{"compound": "ordered Hf0.25Ti0.75O2", "space_group": "Immm, orthorhombic", "method": "LAK", "remark": "doubtful: it includes the strain energy of another functional's geometry", "energy of mixing ΔE_mix (reference states: TiO2 and HfO2, both in space group P42/mnm) [meV per atom]": 16.52}
{"compound": "HfTiO4", "space_group": "I41md", "method": "PBE0", "remark": "doubtful: it includes the strain energy of another functional's geometry", "energy of mixing ΔE_mix (reference states: TiO2 and HfO2, both in space group P42/mnm) [meV per atom]": 21.32}